Calculated properties

Within r2SCAN, a neutral V_O center (site 3 of 3) in SnMn4O8 in C2/m (26-atom cell) (remark: not the ground state) is found to have a net spin moment of the cell of 32 μB and a largest spin moment on one atom of 3.939 μB.

Within r2SCAN+rVV10, neutral vanadium on the Te site (site 1 of 4) in VMo3Te8 in P-6m2 (36-atom cell) is found to have a net spin moment of the cell of 4 μB and a largest spin moment on one atom of 1.504 μB.

Mn substituting for Mg in MgO2 in Pa-3 (1 in 16) was studied in r2SCAN, where its net spin moment of the cell equals 5 μB and its largest spin moment on one atom equals 4.335 μB.

Within PBEsol+SOC, Sn substituting for V in LaVO4 in P21/c (1 in 4) is found to have a net spin moment of the cell of 0.995 μB, a largest spin moment on one atom of 0.531 μB and a largest orbital moment on one atom, in size of 0.001 μB.

A Ta_Sn center in SnZnCu2S4 in I-42m (1 in 4) was studied in PBEsol (remark: doubtful: the moment doesn't fit the electron count, so bands are partly filled on this k-mesh), where its net spin moment of the cell equals 0.513 μB and its largest spin moment on one atom equals 0.219 μB.

Sr substituting for K in KLaSiS4 in P21 (1 in 4) was studied in r2SCAN (remark: doubtful), where its net spin moment of the cell equals 0.260 μB and its largest spin moment on one atom equals 0.026 μB.

A neutral Pt_Fe center in Ni4PtFe3 in R-3m (32-atom cell) was studied in r2SCAN+rVV10 (remark: doubtful), where its net spin moment of the cell equals 46.74 μB.

A neutral V_Yb center in beta-YbBO3 (40-atom cell) was studied in TASK (remark: 4f levels left out; 4f moments left out), where its net spin moment of the cell equals 2.985 μB and its largest spin moment on one atom equals 0.319 μB.

A neutral V_Se center in ZrHf2S4Se2 in P-3m1 (36-atom cell) was studied in rev-vdW-DF2 (remark: doubtful: the moment doesn't fit the electron count, so bands are partly filled on this k-mesh), where its net spin moment of the cell equals 1.762 μB and its largest spin moment on one atom equals 0.246 μB.

Lu substituting for Pt in half-Heusler TiPtGe in F-43m (6.25% Lu) was studied in r2SCAN (remark: doubtful: the cell's symmetry or starting geometry may have kept it from a lower structure), where its net spin moment of the cell equals 3 μB and its largest spin moment on one atom equals 0.694 μB.

A H_O center (site 3 of 3) in Ta2O5 in Cmmm (10% H) was studied in PBEsol (remark: doubtful: the moment doesn't fit the electron count, so bands are partly filled on this k-mesh), where its net spin moment of the cell equals 0.828 μB and its largest spin moment on one atom equals 0.138 μB.

Within r2SCAN, a neutral Si vacancy (site 1 of 2) in Sn3Si4Ge7 in R3 (28-atom cell) (remark: doubtful) is found to have a net spin moment of the cell of 0.500 μB and a largest spin moment on one atom of 0.157 μB.

Within LDA, a Pt_In center (site 2 of 2) in In2ScRbCl6 in R3 (1 in 6) (remark: doubtful: the moment doesn't fit the electron count, so bands are partly filled on this k-mesh) is found to have a net spin moment of the cell of 0.777 μB and a largest spin moment on one atom of 0.463 μB.

Within TASK, Cd substituting for Na in KNaSmTaO5 in P4/nmm (1 in 4) is found to have a net spin moment of the cell of 21 μB and a largest spin moment on one atom of 5.059 μB.

A Si_O center in cubic ZrBaO3 in Pm-3m (8.33% Si) was studied in PBEsol+SOC, where its net spin moment of the cell equals 1.999 μB, its largest spin moment on one atom equals 0.448 μB and its largest orbital moment on one atom, in size equals 0.002 μB.

A Pt_S center in beta-SO3 in P21/c (12.5% Pt) was studied in rVV10, where its net spin moment of the cell equals 2 μB and its largest spin moment on one atom equals 0.481 μB.

Within HLE16, a Bi_Si center in SiSSe in C2/m (1 in 12) is found to have a net spin moment of the cell of 0.995 μB and a largest spin moment on one atom of 0.258 μB.

Within r2SCAN+D3(BJ), a Hf_Ca center (site 2 of 2) in two-layer pseudowollastonite (CaSiO3) (1 in 6) is found to have a net spin moment of the cell of 2 μB and a largest spin moment on one atom of 0.629 μB.

A Pb_In center (site 1 of 2) in In2HgSe2Te2 in C2 (1 in 10) was studied in TM (remark: doubtful), where its net spin moment of the cell equals 0.499 μB and its largest spin moment on one atom equals 0.063 μB.

A Br_S center (site 3 of 5) in Sn3Zr2S5Se5 in P3m1 (1 in 15) was studied in TM (remark: doubtful: the moment doesn't fit the electron count, so bands are partly filled on this k-mesh), where its net spin moment of the cell equals 0.618 μB and its largest spin moment on one atom equals 0.119 μB.

Within PBEsol, a Ca_V center in VY2O5 in C2/c (1 in 4) is found to have a net spin moment of the cell of 1 μB and a largest spin moment on one atom of 0.326 μB.

A N_O center in ZnBe2BaB2O6F2 in P-3 (5.56% N) was studied in PBEsol, where its net spin moment of the cell equals 1 μB and its largest spin moment on one atom equals 0.443 μB.

Within DD-PBE0, an Ag-on-Be substitution in B3 BeSe (1 out of 27) (remark: doubtful) is found to have a net spin moment of the cell of 1 μB.

A Se_I center (5-fold site) in MgLi2I4 in Cmmm (1 in 16) was studied in r2SCAN, where its net spin moment of the cell equals 1 μB.

O substituting for N (next to 1 Ge and 3 Si) in SnGe2Si3N8 in R-3m (1 in 16) was studied in BLYP+D3(BJ) (remark: doubtful: the moment doesn't fit the electron count, so bands are partly filled on this k-mesh), where its net spin moment of the cell equals 0.537 μB and its largest spin moment on one atom equals 0.245 μB.

A Nb_Hf center in Hf2LaNaO6 in Imm2 (1 in 8) was studied in r2SCAN+D3(BJ)-ATM, where its net spin moment of the cell equals 1 μB and its largest spin moment on one atom equals 0.466 μB.

P substituting for O (site 2 of 3) in SrTa4O11 in P6322 (1 in 22) was studied in optB86b-vdW, where its net spin moment of the cell equals 1 μB and its largest spin moment on one atom equals 0.339 μB.

Within PBEsol, a neutral Al_As center (site 4 of 4) in Al7GaAs4Sb4 in R3m (48-atom cell) (remark: doubtful: the moment doesn't fit the electron count, so bands are partly filled on this k-mesh) is found to have a net spin moment of the cell of 1.389 μB and a largest spin moment on one atom of 0.195 μB.

A Ba_K center in KBrF4 in I4/mcm (1 in 4) was studied in WC, where its net spin moment of the cell equals 1 μB and its largest spin moment on one atom equals 0.136 μB.

Within HSE06, Sb substituting for Te (next to 4 Hg) in Hg3ZnSeTe3 in R3m (1 in 12) (remark: doubtful) is found to have a net spin moment of the cell of 0.000 μB and a largest spin moment on one atom of 0.000 μB.

A neutral H_i center in laurionite-type BaHOCl (32-atom cell) was studied in AM05, where its net spin moment of the cell equals 1 μB and its largest spin moment on one atom equals 0.296 μB.

A neutral In_Se center (site 5 of 6) in Ga3In5Te2Se6 in P3m1 (48-atom cell) was studied in r2SCAN+D3(BJ) (remark: doubtful: the moment doesn't fit the electron count, so bands are partly filled on this k-mesh), where its net spin moment of the cell equals 0.762 μB and its largest spin moment on one atom equals 0.094 μB.